Simulation summary

Task: estimate the HSE06 ΔSCF on r2SCAN+rVV10 geometries result for a surface O atom (bonded to H and Si, and to Hf of the adsorbate; level with the adsorbate-free surface's top heavy atom) beside the adsorbed product of the step O-Hf(NEtMe)3* + H2Se → O-Hf(NEtMe)2(SeH)* + HNEtMe (earlier: Hf(NEtMe)4 binds at O-H and loses NEtMe as HNEtMe) on α-cristobalite SiO2(101) with 4.9 single silanols per nm² (coverage 0.61 per nm²) (remark: its lab check passed, but had no case like this; the product may have lower forms).
Answer: core-level O 1s binding energy (from the vacuum level of the adsorbate-free surface, calibrated to one measured line) 538.93 eV and core-level O 1s binding-energy shift (relative to the substrate's own line) 0.97 eV